1. P substituting for Al at the Σ5 (310)[001] symmetric tilt grain boundary in θ-CuAl2, areal solute density 2.2 atoms/nm²: r²SCAN (remark: may include another fault beside the boundary) minimum P-Al internuclear distance 2.44 Å, additional expansion perpendicular to the boundary plane vs. the clean boundary 0.05 Å
2. N* on clean rutile GeO₂(110), coverage of 0.93 × 10¹⁴ cm⁻²: r²SCAN+rVV10 total Bader charge summed over the adsorbate atoms, net of nuclear charge -0.23 e, E_vac(after adsorption) − E_vac(before adsorption) 0.06 eV, size of the Hirshfeld-partitioned spin moment on the adsorbed species 0.82 μB
3. Si₃Ge (P-4m2) doped with vanadium to 7.5×10²⁰ cm⁻³ (2.08% of the silicon sites), ordered alloy host, neutral dopants in a periodic supercell, site with 2 Si and 2 Ge neighbors, lattice fixed at undoped r2SCAN values, C_2v site, without spin-orbit coupling: HSE06 on r²SCAN geometries (remark: not checked against measurements; another form is close in energy, and other methods may prefer it) undoped-host energy of the Γ–Z conduction valley 0.33 of the way from Γ toward Z, measured from the CBM 0.179 eV, variation with doping of E_c − E_CBM for the valley at 0.33 of the way from Γ to Z -0.027 eV
4. Ir(111) surface with a 1/4 ML (2×2) oxygen overlayer in fcc hollow sites, C atom (bonded to 3 H and B; one of 3 alike) of intact adsorbed BMe3, coverage 0.98 × 10¹⁴ cm⁻²: PBEsol ΔSCF on r²SCAN+rVV10 geometries (remark: not checked against measurements) core-level C 1s binding-energy shift (relative to C bonded to 3 H and B in gaseous BMe3, after adding the adsorbate-free surface's work function) -2.26 eV
5. elementary step HCOOH* → COOH* + H* on (CH₃)₃CN-covered Mo(110) with 2.9 preadsorbed (CH₃)₃CN per nm², cell cross-section 1.75 nm^2: harmonic transition-state theory on RPBE//rev-vdW-DF2 (remark: any barrier to entering the layer is left out) common logarithm of the reaction probability per surface collision from the gas phase at 300 °C, layer blocking not included -6.1
6. cleavage of the Si–C bond in Si(OSiH₃)₂(OH)-CH₃, a molecular model of low-k organosilicate glass, by aqueous H₃PO₄, adduct-free direct pathway, 1 M etchant, 3 added explicit waters: B3LYP-D4/C-PCM (remark: this method missed its lab check) Gibbs free energy increase at 25 °C between the two points that define the ωB97M-V barrier 202.5 kJ mol⁻¹
7. heavily Bi-doped Si₃Ge (P-4m2) with 3.12% substitution on the Ge sublattice (3.8×10²⁰ cm⁻³), periodically doped ordered alloy, neutral impurities, r2SCAN cell parameters from before doping, excluding SOC: r²SCAN (remark: not checked against measurements) electron–dopant scattering potential (rms matrix element × cell volume) for states 0.57 Å⁻¹ apart and 0.21 eV from the band edge 52 eV Å³
8. Si(100)-(2×1), with one H on each dimer atom, one impact of a neutral 15 eV Ar atom, incident along the normal, on a line that passes 1.92 Å from Si 1.2 Å below the top and 0.14 Å from Si 2.5 Å below the top, slab at 0 K, depths below the host's highest atom, negative above it: r²SCAN molecular dynamics (remark: one trajectory, not a mean) slab kinetic energy at 48.3 fs 2.50 eV, slab kinetic energy at 63.7 fs 5.61 eV, slab kinetic energy at 147.3 fs 2.53 eV, slab kinetic energy at 272.7 fs 2.96 eV, slab kinetic energy at 389.3 fs 3.45 eV, slab kinetic energy at 457.5 fs 5.16 eV
9. hydroxylated anatase TiO₂(001) at a terminal OH coverage of 4.7 nm⁻², Cl atom (bonded to Al; accepting an H bond from O) of intact adsorbed AlMe2Cl, coverage 0.78 × 10¹⁴ cm⁻²: HSE06 ΔSCF on r²SCAN+rVV10 geometries (remark: not checked against measurements; the real surface's full reconstruction is left out; at best metastable, as a reacted form is lower) core-level Cl 2p3/2 binding-energy shift relative to Cl bonded to Al in gaseous AlMe2Cl -1.58 eV
10. 4H-silicon carbide, nearest-neighbor Ti_{Si}–Fᵢ pair, most favourable atomic arrangement for each defect charge: HSE06 (remark: its two charges lie on unlike sites or axes; not checked against measurements) ε(-/+) − E_v 1.25 eV, pressure derivative of the (+1/-1) level position above the valence-band maximum -3 meV/GPa, pressure coefficient of the depth of the (+1/-1) charge transition level below the conduction band edge 5 meV/GPa
11. reaction of adsorbed RhCl(CO)₂ with adsorbed hydrogen to form adsorbed Rh(CO)₂ and adsorbed HCl on Al/Rh-terminated RhAl(110) carrying 11.9 preadsorbed H atoms per nm², cell cross-section 1.01 nm^2: RPBE//rev-vdW-DF2 barrier height from the separately adsorbed reactants 1.23 eV
12. 6-atom In cluster on bare β-Si₃N₄(0001), adsorbed without reacting with the surface: r²SCAN+rVV10 (remark: this method missed its lab check; the surface is metastable, as it has a lower form) E(heaped or upright) − E(flat-lying) 1.11 eV
13. interstitial H near the nitrided SiO₂/4H-SiC(11-20) interface, host a-SiO₂, depth from interface 1: 1.4 Å, bonded neighbors: 1 N at q = +1, 1 Si at q = -1: HISS (remark: one site in one model; a metastable level in HSE06; the H stays a proton, with its electrons on the stack's own atoms; the same calculation in HSE06 missed its lab check) Fermi level above the 4H-SiC VBM at which charge states 0 and -1 have equal formation energy 2.15 eV
14. amorphous In-Ga-Zn oxide (In:Ga:Zn = 1:4:1), O atom (bonded to 2 Ga and 2 Zn; 2.55 Å from the defect) at interstitial H (charge +1; as a hydroxyl; nearest metals Ga at 2.3 Å, Ga at 2.4 Å, Zn at 2.5 Å, Zn at 2.6 Å and Ga at 3.1 Å): HSE06 on r²SCAN geometries (remark: such values missed their lab check; a learned potential made the glass) ¹⁷O quadrupole coupling C_Q (eQV_zz/h) 1.86 MHz
15. splitting of Si(OH)₃-OGe(OH)₃ (model cluster for the oxide of SiGe) at its Si–O bond with H₂F₃⁻ as the etchant in aqueous medium, associative pathway, 3 additional explicit waters, etchant concentration 1 mol/L: LC-ωPBE-D3(BJ)/SMD//B3LYP-D4 (remark: this method missed its lab check) effective activation Gibbs energy at 25 °C (maximum rise above the lowest preceding minimum, reactants included) 46.1 kJ mol⁻¹, log10 of the Eyring rate constant per bond (s⁻¹) at 25 °C and 1 M etchant 4.7
16. non-crystalline In–Ga–Zn oxide with [In]:[Ga]:[Zn] = 2:1:1, O atom (bonded to 3 In and 1 Zn; 2.80 Å from the defect) at an O vacancy with one H 2.6 Å away (charge -1; as H on metal; the missing O was bonded to 3 In; the metals nearest to the vacant site are In at 1.7 Å, In at 1.8 Å, In at 2.3 Å, In at 3.1 Å and Ga at 3.4 Å): LAK on r²SCAN geometries (remark: such values missed their lab check; a learned potential made the glass; it may ionize in a larger cell; metals trap two of the electrons, and in HSE06 such forms are almost never as stable as charge +1; the sign means little, as η is near 1) ¹⁷O quadrupole coupling C_Q (eQV_zz/h) -1.05 MHz
17. Ge(001)-2×1 surface without adsorbates, band of the symmetric B-H stretch of BH2 bonded to two Ge (one mode per cell) at the reacting site after the step BH3(g) → BH2* + H* (at the two atoms of one dimer (bare Ge and bare Ge)), supercell cross-section 2.6 nm²: r²SCAN+rVV10 (remark: other bonds also changed, which the equation doesn't show; the product may have lower forms) ω_harm 2488 cm^-1, anharmonic wavenumber estimated from a Morse potential 2383 cm^-1, vibrational wavenumber in the harmonic approximation with hydrogen exchanged for deuterium 1796 cm^-1
18. a-GaZnO (Ga:Zn = 1:1), Ga atom (bonded to 4 O at 1.80 to 1.88 Å) (the higher in coupling of 2 such), pristine structure from quench run 6: r²SCAN (remark: such values missed their lab check; a learned potential made the glass; the sign means little, as η is near 1) ⁷¹Ga quadrupolar coupling constant C_Q -10.7 MHz, η_Q 0.92
19. the aqueous equilibrium [Pb(C2H3N3)(H2O)5]²⁺ + C2H3N3 ⇌ [Pb(C2H3N3)2(H2O)3]²⁺ + 2 H2O, ligand, in any protonation state: 1,2,4-triazole: ωB97M-V/SMD//B3LYP-D4 with 12 explicit outer waters plus a DLPNO-CCSD(T) correction found without them (remark: the same calculation in ωB97M-V/SMD missed its lab check; the method's mean absolute error on like measurements is 2.3 log units) log10 of the complex formation constant at 25 °C -0.5
20. hydroxyl-terminated α-Al₂O₃(0001) (15.3 μ-OH/nm²), band of the antisymmetric C-H stretch of CH3 bonded to C (4 modes per cell) at the reacting site after the step Ru(dmbd)(CO)3 → Ru(dmbd)(CO)2* + CO (dmbd = 2,3-dimethylbutadiene), supercell cross-section 1.4 nm²: r²SCAN+rVV10 (remark: the product may have lower forms) average length of the stretching bonds 1.092 Å, Cartesian force constant of the bonded pair projected onto the bond axis 30.1 eV/Å²
21. hydroxylated cubic bixbyite In₂O₃(111) (3.4 bridging OH/nm²), Cl atom (in AlCl2; bonded to Al) of the adsorbed product of the step O-H* + AlCl3 → O-AlCl2* + HCl, coverage 0.56 × 10¹⁴ cm⁻²: r²SCAN ΔSCF on r²SCAN+rVV10 geometries (remark: not checked against measurements; the product may have lower forms) E_B(Cl 2p3/2) − E_B(Cl 2p3/2, Cl bonded to Al in AlCl₃ gas) -3.20 eV, ΔBE_initial(Cl 2p3/2) vs. Cl bonded to Al in AlCl₃(g) -2.18 eV, Cl 2p3/2 core-level shift minus its initial-state part, relative to Cl bonded to Al in gas-phase AlCl₃ -1.02 eV
22. Al₂SiO₅ with an amorphous structure, reaction Al-O + NH3 → Al-NH2 + H-O of one molecule with one Al-O bond, at a typical 1.8 Å bond making Al–O–Al angles of 123° and 127°, target Al bonded to 4 O, leaving O to 3 Al: transition-state theory on r²SCAN+rVV10 (remark: not checked against measurements; a learned potential made the glass; other bonds change too; the search is unsure in glasses with a metal; includes the molecule's move from another atom, where it may react more easily; the attacked bond doesn't fully break; no tunnelling or back reaction) log10(k/s⁻¹) at 400 °C, with the molecule already next to the bond 7.7, log10(k/s⁻¹) at 900 °C, with the molecule already next to the bond 10.2
23. O interstitial near the o-Hf₀.₅Zr₀.₅O₂(100)/a-Al₂O₃ interface, 0.6 Å into the orthorhombic Hf0.5Zr0.5O2 from interface 1, bonded to 1 Hf + 1 O + 1 Zr at charge 0, bonded to 2 Al + 1 Hf + 1 Zr at charge -2: r²SCAN (remark: one site in one model; the defect moves or rebonds away from this site; its depth differs with its charge; the same calculation in HSE06 missed its lab check) Fermi energy, from the orthorhombic Hf₀.₅Zr₀.₅O₂ VBM, at which charge states 0 and -2 are equally stable 1.61 eV
24. B out-diffusion at Al-terminated Al₃Ti(110), 1.4 at./nm² of B, subsurface-to-surface migration between the most stable sites, starting depth up to 2.15 Å: rev-vdW-DF2 (remark: not checked against measurements; the highest saddle may be that of a move along the surface) ZPE-corrected barrier minus uncorrected barrier -0.05 eV
25. the gas-phase dissociative electron attachment e⁻ + WHCl5 → WHCl4⁻ + Cl: CCSD(T)//ωB97X-D3(BJ) (remark: not checked against measurements; a large triples correction) thermochemical threshold E_th(0 K) -0.98 eV
26. amorphous SiO₂ surface with an OH density of 4.1 nm⁻², etch step (*O)SiF3 + HF(g) + NH3(g) → *OH + NH3(g) + SiF4(g) (HF breaking the last Si-O back bond, with NH3 as the proton's relay; once the site has reacted with 2 HF), bonded neighbors of one Si in the initial state: F (1.57 Å), F (1.57 Å), F (1.57 Å), O (1.59 Å), lateral cell area 1.45 nm²: HSE06-D3(BJ)//r²SCAN+rVV10 (remark: r2SCAN+rVV10 missed its lab check on barriers; a higher saddle may lie on the way; a lower path may exist; one patch of a glass that a learned potential made; one site of one small amorphous model; the saddle covers only a later part of the step; the saddle may be that of another motion; the surface is metastable, as it has a lower form) barrier height measured from the initial state of the reaction path 1.01 eV, maximum energy climb along the path through desorption, from any state to a later one 1.78 eV
27. GaN (gallium nitride) in P6₃mc, primary knock-on gallium atom, wurtzite phase, PKA bonded to 4 N, 192 atoms, T = 0 K, launched ~3° off [11-20] and 33° off the vector to a bonded neighbor, aimed to miss the Ga atom 3.2 Å ahead by 0.2 Å: r²SCAN molecular dynamics (remark: the pseudopotentials are a few % off in the closest collision) peak kinetic energy of the most energetic secondary recoil for a primary recoil of 67.5 eV 30.9 eV, peak kinetic energy of the most energetic secondary recoil for a primary recoil of 74 eV 35.2 eV
28. the reaction TaI5* → TaI4* + I* on Al-terminated Al3Ta(110) precovered with 5.0 C2H5 per nm², 1.4 nm² cell: harmonic transition-state theory on RPBE//rev-vdW-DF2 (remark: the layer rearranges into a higher form than its reference, and a lower one may exist; any barrier to entering the layer is left out; may be too fast, as any rise to the separated fragments isn't counted) common logarithm of the reaction probability per surface collision from the gas phase at 300 °C, layer blocking not included -18.4
29. bixbyite yttria, nearest-neighbor Ca_{Y}–Hᵢ pair, q = -1, S = 1/2, 6-fold coordinated Y site with a mean O–Y distance of 2.28 Å, approximate C1 symmetry: HSE06 (remark: this charge is never the stable one) net unpaired spin on all calcium atoms combined 0.00 electrons, net unpaired spin on all hydrogen atoms combined 0.58 electrons, net unpaired spin on all oxygen atoms combined 0.42 electrons, net unpaired spin on all yttrium atoms combined 0.00 electrons
30. uncovered InP(110) surface, reaction ZnEt2 → ZnEt* + Et* (dissociative adsorption), periodic surface cell, 1.47 nm²: HSE06-D3(BJ)//r²SCAN+rVV10 (remark: r2SCAN+rVV10 missed its lab check on barriers) activation energy with respect to the adsorbed reactant 0.25 eV, ΔE‡ measured from the infinitely separated reactants -1.02 eV, reverse activation energy 0.62 eV, overall reaction barrier, maximum energy rise from any state to a subsequent state 0.25 eV
31. α-AlF3(01-12) at its sixfold site, reaction Al* + 3 F* + SiBr4(g) → Al vacancy + AlF2Br(g) + SiFBr3(g) at a top Al atom (originally bonded to 6 F), 1.92 nm² cell: ωB97M-V//r²SCAN+rVV10 (remark: r2SCAN+rVV10 missed its lab check on which materials etch) overall reaction energy, normalized per atom removed 5.20 eV
32. Ge–Cl bond cleavage in Ge(OH)₃-Cl by H₃PO₄ in aqueous solution, associative pathway, 3 additional explicit waters, etchant concentration 1 mol/L: ωB97M-V/C-PCM//B3LYP-D4 (remark: this method missed its lab check; the change with temperature is unreliable) log10 of the Eyring rate constant per bond (s⁻¹) at 80 °C and 1 M etchant 6.2